Simulation summary

- Hf4AlC2As in P-6m2, at the lattice parameters of Hf4InC2As: DFT (r2SCAN) mean distance to the nearest neighbour 2.456 Å, mean distance from the Al site to its 12 nearest neighbours 3.215 Å
- Cs2Cu2ZrTe4 in C222: DFT (r2SCAN) mean electron effective mass 0.61 m_e
- 3R-Lu2CCl2: r²SCAN+D3(BJ) mean electron effective mass 0.50 m_e
- BaSrCaFeO6 in P42/mmc: DFT-PBEsol net magnetic moment 0.40 μB/atom
- SnCd6Se5Te2 in R3m: DFT (r2SCAN) hole mass (harmonic mean over directions) 0.937 m_e
- Ti3AuIn2 in P4/mmm: DFT (r2SCAN) bulk modulus 119 GPa
- double perovskite Sr2AlTaO6 in Fm-3m, -2% uniaxial strain parallel to [110]: SevenNet-l3i5 (machine-learned potential) energy relative to the unstrained cell 4.032 meV/atom, uniaxial stress, positive in tension -5.349 GPa
- NbRu2Fe in P4/mmm: rVV10 lowest optical phonon at the zone centre (negative if imaginary) 130.9 cm⁻¹
- Ga5N2As2Sb in Cm: PET-MAD-S 1.6 (machine-learned potential) (remark: without LO-TO splitting) highest zone-center phonon frequency 555 cm-1
- Ba4SbTe2I in I4/mmm: DFT (LDA) volume 41.0 Å³/atom
- TaVCo4Mo2 in P-4m2: PET-OMat-S (machine-learned potential) bulk modulus 196 GPa
- magnetite (Fe3O4) in Fd-3m, uniaxially strained by +2% along [110], zero transverse strain: DFT (r2SCAN) mean distance to the nearest neighbour 1.937 Å, shortest distance from Fe to its first shell of neighbours 1.886 Å, longest distance from Fe to its first shell of neighbours 2.081 Å
- AgInGeS4 in I-4: MACE-MPA-0+D3(BJ) (machine-learned potential) bulk modulus 35 GPa
- Hf2C in P-3m1: OFR2 calculated band gap 0.00 eV
- SrPb3Po4 in Pm-3m: DFT (r2SCAN) (remark: doubtful) hole mass (harmonic mean over directions) 0.140 m_e
- Fe2Ni9Sn in P4/mmm: DFT (r2SCAN) volume 11.4 Å³/atom